Simulation summary

amorphous In-Ga-Zn-O (In:Ga:Zn = 5:1:3), Zn atom (bonded to 4 O; 3.80 Å from the defect) at interstitial H (charge +1; as a hydroxyl; nearest metals Zn at 2.4 Å, Ga at 2.4 Å, In at 2.4 Å, In at 2.5 Å and Zn at 2.6 Å) by LAK on r²SCAN geometries (remark: such values missed their lab check; a learned potential made the glass) → ⁶⁷Zn NQCC (C_Q) -37.6 MHz
amorphous In-Zn oxide (In:Zn = 2:1), Zn atom (bonded to 4 O and 1 H; to 4 O without the defect; 2.03 Å from the defect) at interstitial H (charge -1; as H on metal; nearest metals Zn at 2.0 Å, In at 2.0 Å, Zn at 2.0 Å, Zn at 2.3 Å and Zn at 3.1 Å) by HSE06 on r²SCAN geometries (remark: such values missed their lab check; a learned potential made the glass; it may ionize in a larger cell; usually not the lowest form at this charge) → ⁶⁷Zn NQCC (C_Q) 27.0 MHz
amorphous InGaZnO4 (cooled at 3 K/ps), Zn atom (bonded to 4 O; to 5 O without the defect; 2.31 Å from the defect) at an O vacancy holding one H (charge +1; as H on metal; the missing O was bonded to 2 In and 2 Zn; nearest metals Zn at 1.9 Å, In at 2.0 Å, Zn at 2.3 Å, In at 2.4 Å and Ga at 3.4 Å) by r2SCAN (remark: such values missed their lab check; a learned potential made the glass) → ⁶⁷Zn NQCC (C_Q) 26.5 MHz, electric-field-gradient (EFG) asymmetry η 0.38
amorphous In-Ga-Zn-O (In:Ga:Zn = 3:2:1), Zn atom (bonded to 5 O; 3.86 Å from the defect) at interstitial H (charge +1; as a hydroxyl; nearest metals In at 2.3 Å, In at 2.5 Å, In at 2.6 Å, Zn at 2.7 Å and In at 2.8 Å) by LAK on r²SCAN geometries (remark: such values missed their lab check; a learned potential made the glass) → ⁶⁷Zn NQCC (C_Q) 30.4 MHz
amorphous Ga-Zn oxide (Ga:Zn = 1:1), Zn atom (bonded to 4 O at 1.95 to 2.06 Å), defect-free, quenched sample 3 by LAK on r²SCAN geometries (remark: such values missed their lab check; a learned potential made the glass) → ⁶⁷Zn NQCC (C_Q) 21.0 MHz
indium zinc oxide (amorphous, 1 In per 2 Zn), Zn atom (bonded to 4 O; 2.38 Å from the defect) at an O vacancy (charge 0; the missing O was bonded to 4 Zn; nearest metals Zn at 1.6 Å, Zn at 1.7 Å, Zn at 1.8 Å, Zn at 2.4 Å and Zn at 3.4 Å) by LAK on r²SCAN geometries (remark: such values missed their lab check; a learned potential made the glass) → ⁶⁷Zn NQCC (C_Q) -19.2 MHz
amorphous In-Ga-Zn-O (In:Ga:Zn = 3:1:2), Zn atom (bonded to 6 O; 3.86 Å from the defect) at an O vacancy (charge 0; the missing O was bonded to 3 In; nearest metals In at 1.9 Å, In at 1.9 Å, In at 2.3 Å, Zn at 3.5 Å and Zn at 3.5 Å) by HSE06 on r²SCAN geometries (remark: such values missed their lab check; a learned potential made the glass) → ⁶⁷Zn NQCC (C_Q) 14.9 MHz
amorphous In-Ga-Zn-O (In:Ga:Zn = 2:1:3), Zn atom (bonded to 4 O at 1.95 to 2.04 Å), no defects, quench #4 by r²SCAN with semicore states (remark: such values missed their lab check; a learned potential made the glass) → ⁶⁷Zn NQCC (C_Q) -13.0 MHz